Calculated properties

compound  symmetry  system  method  remark  result
in-diffusion of H at Si/Ti-terminated C54-TiSi2(131)  -  axes a < b < c, 1.4 H atoms/nm², from its most stable site up to 2.15 Å deep to that 2.15 to 4.3 Å deep, no tunneling  RPBE + harmonic transition-state theory on rescaled rev-vdW-DF2 geometries and vibrations  not checked against measurements  log₁₀[k(200 °C)/s⁻¹] 9.8; log₁₀[k(300 °C)/s⁻¹] 10.4; log₁₀[k(400 °C)/s⁻¹] 10.9
near-interface O vacancy in the nitrided SiO2/4H-SiC system on the polar (0001) and (000-1) faces  -  0.6 Å into the amorphous SiO2 from interface 2, the C face, (000-1), of 4H-SiC against nitrided SiO2, total charge +1, reaction: among the atoms of Si-H-C, a step that breaks C-H and forms C-Si and O-H  DFT-r2SCAN  one path at one site in one model; the products have a lower arrangement; not checked against measurements  reaction energy -0.63 eV
OH-terminated α-cristobalite SiO2(101) with 4.9 single Si-OH groups per nm²  -  gain peak (mostly the O-H stretch of weakly hydrogen-bonded OH bonded to Hf and Si) in the infrared difference spectrum (after less before, reacting groups only, field normal to the surface, 20 cm-1 line width) of the step O-HfI3* + NH3 → O-HfI2(NH2)* + HI (earlier: HfI4 binds at O-H and loses I as HI), 1.6 nm² cell  r²SCAN+rVV10  not checked against measurements; the product may have lower forms  IR intensity gain per cell, expressed as a single line of equal peak height 19 km/mol
amorphous Ga2O3 (a-Ga2O3)  -  O atom (bonded to 3 Ga; 3.45 Å from the defect) at an O vacancy holding two H (charge +2; as one H on metal and a hydroxyl; the missing O was bonded to 3 Ga; nearest metals Ga at 1.9 Å, Ga at 2.3 Å, Ga at 2.5 Å, Ga at 2.7 Å and Ga at 2.9 Å)  DFT-r2SCAN  such values missed their lab check; a learned potential made the glass  NQCC C_Q for ¹⁷O 5.21 MHz; asymmetry ηQ of the quadrupole coupling tensor 0.20
amorphous Ga-Zn oxide (Ga:Zn = 1:5)  -  O atom (bonded to 1 Ga and 3 Zn; 3.71 Å from the defect) at an O vacancy with one H 2.3 Å away (charge -1; as H on metal; the missing O was bonded to 1 Ga and 3 Zn; the metals nearest to the vacant site are Zn at 1.3 Å, Ga at 1.5 Å, Zn at 2.0 Å, Zn at 2.4 Å and Zn at 3.5 Å)  DFT-r2SCAN  such values missed their lab check; a learned potential made the glass; metals trap two of the electrons, and in HSE06 such forms are almost never as stable as charge +1; the sign means little, as η is near 1  NQCC C_Q for ¹⁷O -2.08 MHz; asymmetry ηQ of the quadrupole coupling tensor 0.98
(10-10)-oriented β-Si3N4 with 4.5 NH2 and 4.5 NH surface species per nm²  -  band of the rock of CH3 bonded to Si (the highest in wavenumber of 3 such; 3 modes per cell) at the reacting site after the step N-H* + SiMe3(NMe2) → N-SiMe3* + HNMe2, 1.3 nm² cell  r²SCAN+rVV10  the product may have lower forms  contribution of the assigned motion to the band 72 %
zinc-blende GaAs  F-43m  interstitial Rh, net spin 1 μB at charge 0 and 0 μB at charge -1  HISS  one vibration describes it poorly; such barriers missed their lab check, and real ones can be far lower  classical activation energy for electron capture at charge 0, from the CC diagram 0.04 eV; ΔEb for e⁻ capture (Marcus), initial charge state 0 0.01 eV
monoclinic hafnium(IV) oxide  No. 14  Ni_Hf, charge -2, 2 unpaired electrons, no free-carrier scattering, 1e20 defects/cm³, averaged over directions  HSE06 (partly with r²SCAN force constants) + T-matrix and Boltzmann transport  the same calculation in r2SCAN missed its lab check on dopants that give free carriers; the defect's scattering is probably a little low; leaves out scattering by the defect's spin or reorientation; the host's anharmonic force constants fit less well than usual  200 K lattice thermal conductivity 16.7 W/m-K; 400 K lattice thermal conductivity 8.52 W/m-K; 600 K lattice thermal conductivity 5.92 W/m-K
the reaction Ta((CH3)3CN)(HN(CH3)2)(N(CH3)2)(NH2)* → Ta((CH3)3CN)(N(CH3)2)(NH2)* + HN(CH3)2* on N-terminated ε-TaN(10-11)  -  -  optB88-vdW//rev-vdW-DF2  the same calculation in rev-vdW-DF2 missed its lab check  forward barrier Ea,fwd, referenced to the adsorbed reactant 0.59 eV
Mg and Zr co-doped wurtzite AlN (8.33% and 8.33% of cation sites, respectively)  -  (0001) film at -3% biaxial strain, one quasi-random Al40Mg4Zr4N48 cell, lowest unconstrained path found for polarization reversal in 48 formula units  HSE06 on r²SCAN+rVV10 geometries  -  computed E_gap (at the transition state) 3.07 eV
Zr-doped GaN (P63mc, 6.25% of Ga sites substituted, 2.7×10²¹ cm⁻³)  -  periodic array of neutral dopants, at the undoped r2SCAN lattice, no spin-orbit coupling  LAK on r²SCAN geometries  not checked against measurements; dopant states pin the Fermi level, so the carrier count is an estimate  rms electron–defect scattering matrix element of the dopant multiplied by supercell volume Ω, for q = 0.61 Å⁻¹ at 1.21 eV from the conduction band edge 25 eV Å³
Ge dangling bond backed by two Si and one Ge near the interface of SiO2 on relaxed Si0.5Ge0.5(001)  -  0.5 Å into the Si0.5Ge0.5 from interface 2, total charge 0, reaction: Ge-H + HCl → Ge-Cl + H2  RPBE  one path at one site in one model; the start differs between HSE06 and r2SCAN; not checked against measurements  barrier for the forward reaction 0.49 eV; reaction energy -0.57 eV
the aqueous cleavage of the Ge-N bond of GeF3-NHGe(OH)3 (a cluster model of the oxidised surface of a nitride of Ge) by HF with H3O⁺  -  3 further explicit waters, etchant at 1 mol/L, its parts already together, associative path  PBE0-D3(BJ)/SMD//B3LYP-D4  this method missed its lab check; the change with temperature is unreliable; rough, as its top isn't a saddle  log₁₀(k_TST/s⁻¹) per bond (80 °C, [preassociated etchant] = 1 M) 6.5
gaseous Ir(iPr-amd)(C2H4)  -  name: (N,N'-diisopropylacetamidinato)(ethylene)iridium  ωB97M-V//ωB97X-D3(BJ)  -  weight of Ir-centered 5d orbitals in the vertical-ionization hole orbital 72 %; weight of N-centered 2p orbitals in the vertical-ionization hole orbital 21 %; r.m.s. radius of the orbital that loses an electron on vertical ionisation 1.6 angstrom
amorphous GaZnO_x (Ga/Zn = 2/1)  -  O atom (neighbours Ga at 1.82 Å (which has 4 O), Ga at 1.95 Å (5 O), Zn at 1.98 Å (4 O)), defect-free, quenched sample 4, 1 eV broadening, energy scale calibrated to ZnO's measured peak  r²SCAN with half a core hole  such values missed their lab check; a learned potential made the glass  O K-edge absorption onset at a cross section of 0.25 Mb 532.18 eV; spectral centroid Ec of the oxygen K-edge absorption in the range 528 to 548 eV 539.23 eV; photon energy of the 1st of 3 absorption maxima at the oxygen K edge 535.1 eV; O K-edge XAS peak position (peak 2 of 3) 541.5 eV; energy of the 3rd of 3 peaks in the O K-edge XAS spectrum 544.3 eV
moly disilicide (MoSi2)  No. 139  V_Si–P complex  RPBE on rescaled r²SCAN geometries  not checked against measurements  log10 of the vacancy concentration per host atom required to trap 50% of the P at 100 °C -97.3; log10 of the vacancy concentration per host atom required to trap 50% of the P at 400 °C -53.9; log10 of the vacancy concentration per host atom required to trap 50% of the P at 800 °C -33.7